compound; functional; remark; E_ad, free-atom reference (negative for exothermic adsorption) [eV]
isolated W adatom on W(110) with 0.25 ML of Si substituted into the surface layer; RPBE; "the same calculation in r2SCAN+rVV10 missed its lab check on metal adatoms; the added element's arrangement is assumed"; -6.069
Nb_1 on Mo(110); RPBE; the same calculation in r2SCAN+rVV10 missed its lab check on metal adatoms; -5.667
a single Ru adatom on one layer of pseudomorphic Al on Ru(0001); RPBE; "the same calculation in r2SCAN+rVV10 missed its lab check on metal adatoms; the added element's arrangement is assumed"; -4.970
a single Cu adatom on Cu(100) with Sb in a quarter of its top layer; r2SCAN+rVV10; "this method missed its lab check on metal adatoms; the adatom is metastable, as it's lower once it enters or rearranges the surface; the added element's arrangement is assumed"; -2.904
a single Ru adatom on Ta(110); r2SCAN+rVV10; this method missed its lab check on metal adatoms; -6.925